DFT results

Compound; System; Functional; Remark; Activation barrier from the adsorbed state [eV]; Apparent barrier referenced to separated reactants [eV]; Reverse reaction barrier relative to the adsorbed product state [eV]
OH-terminated α-cristobalite SiO2(101), 4.9 single SiOH/nm²; "reaction O-WCl4* + GeH4 → O-WHCl3* + GeH3Cl (ligand swap with a co-reactant; following O-H* + WCl5 → O-WCl4* + HCl; the grafted W is bonded to one O and one OH of the surface), 1.63 nm² cell"; rev-vdW-DF2//r2SCAN+rVV10; not checked against measurements; 0.94; 0.67; 0.55